First-principles data

According to HSE06 on r2SCAN+rVV10 geometries, polar orthorhombic Pca2₁ Hf0.5Zr0.5O2 with an O vacancy at the 180° domain wall on (100) (with the tetragonal pattern reversed and the polar layers in register, cations ordered in planes that alternate along c, charge 0, defect at (0.25, 0.75, 0.25) of the non-polar parent's cell, 3-fold O site, one defect per 51 Å² of wall) (remark: not checked against measurements; the two domains differ here, though by symmetry they shouldn't) has an abs(E_domain 1 − E_domain 2) of the defect of 0.039 eV.